Calculated properties

At the SevenNet-l3i5 (machine-learned potential) level, a sheet of Ge2SSe (remark: without LO-TO splitting) shows a maximum zone-center phonon frequency (no LO-TO splitting) of 264 cm-1.
According to PBEsol, orthorhombic sodium tantalum oxide (Pnma, orthorhombic) has a lattice constant a of 5.532 Å, a b lattice parameter of 7.787 Å, a c lattice constant of 5.471 Å, a crystal density of 7.100 g cm⁻³, a ⟨dNN⟩ of 2.066 Å and a shortest Na nearest-neighbour distance of 2.402 Å. In the lab, it shows a = 3.881 Å (perovskite, pseudocubic one-formula cell, on the paper's own axes) and a density of 7.119 g/cm³ (perovskite type, X-ray cell volume).
At the rev-vdW-DF2 level, MoTe4V (P-6m2, hexagonal) shows a lattice constant a of 3.559 Å, a c lattice constant of 13.77 Å, a crystal density of 7.225 g cm⁻³ and a ⟨dNN⟩ of 2.716 Å.
At the PBEsol level, BrClCs2 (P4/mmm, tetragonal) (biaxially strained by -3% in the (001) plane) shows a static dielectric constant of 8.